Computed values

HSE06 gives HfSn3S8 (R-3m) (on the lattice of TiSn3S8) a calculated electronic band gap of 1.6 eV.
r²SCAN-L predicts that Al$_6$AgSr (P4/mmm) has an electronic DOS in a window of about ±0.2 eV centered on the Fermi energy of 0.294 states/eV per atom.
HSE12s predicts that Fe9Sn2Si (Immm) (remark: doubtful: it relaxed to a cell whose proportions differ from the given one's by over 8%) has a net spin moment of 2.2 μ_B/atom.
vdW-DF-cx predicts that PtTi$_2$ (C2/m) has an electronic DOS in a window of about ±0.4 eV centered on the Fermi energy of 0.742 states/eV per atom.
AM05 predicts that InGaBAs3 (Cm) (remark: doubtful: it includes the strain energy of another functional's geometry) has a formation enthalpy of 0.0 eV atom⁻¹.
r²SCAN+rVV10 predicts that TaTi$_3$Se$_6$Te$_2$ (P2/m) (lattice fixed to that of Hf$_3$TaSe$_6$Te$_2$) has an electronic DOS in a window of about ±0.4 eV centered on the Fermi energy of 0.532 states/eV per atom.
PET-OMAD-S (machine-learned potential) predicts that Al$_3$PSb$_2$ (I$\bar{4}$m2) (-4.5% biaxial strain parallel to (001)) has a volume of 25 Å³/atom.
r²SCAN+rVV10 predicts that PbCd$_2$SrTeSe$_3$ (Pm) has an electron band mass of 0.30 m_e.